DFT results

Within r²SCAN, MgCuIn [P-62m, No. 189] is found to have a mean Bader basin volume (Mg) of 6.5 Å³, a mean Bader basin volume (Cu) of 21.7 Å³ and a mean Bader basin volume (In) of 26.1 Å³.
Cs2MnSnBr6 [Fm-3m, No. 225] was studied in r2SCAN+U+rVV10, where its mean Bader basin volume (Cs) equals 40.3 Å³, its mean Bader basin volume (Mn) equals 12.1 Å³, its mean Bader basin volume (Sn) equals 21.9 Å³ and its mean Bader basin volume (Br) equals 38.6 Å³.
Ca3La2Ir3O14 [C2/m] was studied in r²SCAN, where its mean Bader basin volume (Ca) equals 11.6 Å³, its mean Bader basin volume (La) equals 18.0 Å³, its mean Bader basin volume (Ir) equals 11.4 Å³ and its mean Bader basin volume (O) equals 13.3 Å³.
GdYZn2As2O2 [P4mm] was studied in r²SCAN, where its mean Bader basin volume (Gd) equals 15.8 Å³, its mean Bader basin volume (Y) equals 14.0 Å³, its mean Bader basin volume (Zn) equals 13.7 Å³, its mean Bader basin volume (As) equals 28.0 Å³ and its mean Bader basin volume (O) equals 12.9 Å³.
Within r²SCAN, Sc3Hf4 [P63/m, No. 176] is found to have a mean Bader basin volume (Sc) of 15.7 Å³ and a mean Bader basin volume (Hf) of 28.7 Å³.
Within r2SCAN+rVV10, Ba4Sb3 [I-43d, No. 220] is found to have a mean Bader basin volume (Ba) of 30.4 Å³ and a mean Bader basin volume (Sb) of 54.3 Å³.
Within r2SCAN+rVV10, Li3CeCl7 [Cm, No. 8] is found to have a mean Bader basin volume (Li) of 3.8 Å³, a mean Bader basin volume (Ce) of 17.7 Å³ and a mean Bader basin volume (Cl) of 31.5 Å³.
Cs2CaInSb2 [Ibam] was studied in r2SCAN+rVV10, where its mean Bader basin volume (Cs) equals 43.3 Å³, its mean Bader basin volume (Ca) equals 16.5 Å³, its mean Bader basin volume (In) equals 29.3 Å³ and its mean Bader basin volume (Sb) equals 54.4 Å³.
Fr2LiEuCl6 [Fm-3m] was studied in r2SCAN+rVV10, where its mean Bader basin volume (Fr) equals 40.2 Å³, its mean Bader basin volume (Li) equals 3.8 Å³, its mean Bader basin volume (Eu) equals 16.6 Å³ and its mean Bader basin volume (Cl) equals 31.9 Å³.
Within r2SCAN+rVV10, Cs3FeSe3 [Cmce, No. 64] is found to have a mean Bader basin volume (Cs) of 39.4 Å³, a mean Bader basin volume (Fe) of 12.8 Å³ and a mean Bader basin volume (Se) of 41.8 Å³.
Within r²SCAN, potassium silver carbonate [Ibca, No. 73] is found to have a mean Bader basin volume (K) of 18.9 Å³, a mean Bader basin volume (Ag) of 19.3 Å³, a mean Bader basin volume (C) of 3.0 Å³ and a mean Bader basin volume (O) of 14.9 Å³.
Within r²SCAN, Sc4B3C4 [Cmmm, No. 65] is found to have a mean Bader basin volume (Sc) of 9.5 Å³, a mean Bader basin volume (B) of 7.4 Å³ and a mean Bader basin volume (C) of 15.9 Å³.